Formula	Space group	System	Functional	Result
ZrTiSi2O8	I-4m2	-	rigid-ion Morse (force field)	mixing energy relative to ZrSiO4 and TiSiO4 in the I41/amd structure 47.09 meV per atom
Ag2Cd2P4Sr3	P-3m1, #164	-	HSE06 hybrid DFT	incompressibility 59 GPa
AlGaK2O4	I-4, #82	-	MACE-MPA-0 (machine-learned potential)	E_f -2.34 eV per atom
I6KLaTl2	R3, #146	-	r2SCAN meta-GGA	wavenumber of the lowest-lying optical phonon at the Brillouin zone centre (negative if imaginary) 22.83 cm⁻¹; average high-frequency dielectric constant 3.703; isotropically averaged refractive index n(λ → ∞) 1.924; ne − no -0.027
BSiSbN4	R3	-	MACE-MPA-0 (machine-learned potential)	stiffness matrix element C11 243.9 GPa; stiffness matrix element C12 96.16 GPa; stiffness matrix element C13 67.74 GPa; stiffness matrix element C33 194.6 GPa; stiffness matrix element C44 -1.97 GPa
Ga2La3	I4/mmm, #139	under biaxial strain of -1.5% in the (001) plane	r2SCAN+SOC	cell volume per atom 28.2 A^3/atom
FeZn2Zr3	P4/mmm, #123	-	HSE06 hybrid DFT	E_f -0.19 eV per atom
MgFe2SiP	I4mm	-	r2SCAN meta-GGA	E_f -0.27 eV per atom
Sc4AsS3	I4/mmm	-	r2SCAN meta-GGA	cell volume per atom 18.4 A^3/atom
In2S2Te	I41md, #109	-	r2SCAN meta-GGA	cell volume per atom 32.2 A^3/atom
Hf2NZn	R-3m, #166	under biaxial strain of +1.2% in the (0001) plane	HSE06 hybrid DFT	density of states within about 0.2 eV of the Fermi energy 0.281 states/eV per atom; E(ε) − E(0) 3.939 meV per atom; mean biaxial stress (tension positive) 3.643 GPa
Rh3Sn	Fmmm, #69	-	AM05	density of states within about 0.4 eV of the Fermi energy 1.106 states/eV per atom
AlBNP	Pmc21	-1.5% biaxial strain in the (100) plane	evGW0@r2SCAN	computed electronic band gap 1.73 eV
AgCdI3	C2/m, #12	-	r2SCAN meta-GGA	Voigt–Reuss–Hill shear modulus 5.20 GPa; isotropic Young's modulus in the Voigt–Reuss–Hill (VRH) scheme 13.94 GPa; highest zone-center phonon frequency of the computed cell 144.5 cm⁻¹; Voigt-Reuss-Hill Poisson ratio ν_VRH 0.340; isotropic aggregate VP 1.985 km/s; vt (polycrystal) 0.978 km/s
C2LaNSc2	P-3m1, #164	-	DFT (PBEsol)	density of states within about 0.2 eV of the Fermi energy 0.953 states/eV per atom; Voigt–Reuss–Hill shear modulus 37.29 GPa; isotropic Young's modulus in the Voigt–Reuss–Hill (VRH) scheme 102.7 GPa; stiffness matrix element C11 204.4 GPa; stiffness matrix element C12 98.57 GPa; stiffness matrix element C13 102.0 GPa
IO5Sr2	C2, #5	-	r2SCAN+D3(BJ)-ATM	cell volume per atom 18.2 A^3/atom